According to r2SCAN on HSE06 geometries, C on B's site next to interstitial H in BN (F-43m) (charge -1, spin 1/2, about Cs symmetry, nucleus: B with 4 N at 1.53 to 1.57 Å, 2.21 Å from the atom with the most spin, mean of 2 alike) (remark: this charge is never the stable one) has a ¹¹B quadrupolar coupling constant CQ of -0.24 MHz and a spin-up minus spin-down electron count in the atom's Voronoi cell of 0.011 electrons.